compound	space group	system	functional	result
Sc2S2BrI	Pmm2	sheet, 2 layers	rVV10	calculated band gap 1.61 eV
Ba5Bi3	P6_3/mcm	Te_Bi, 1 out of 12	HSE06 hybrid DFT	density of states within about 0.4 eV of the Fermi level 0.343 states/eV per atom